| Formula | Space group | Functional | Volume [Å³ per atom] |
|---|---|---|---|
| AgAuIn2Pd2Zr2 | P-4m2, No. 115 | r²SCAN | 18.6 |
| U2MnCo3Si4 | P-4m2 | r²SCAN | 14.8 |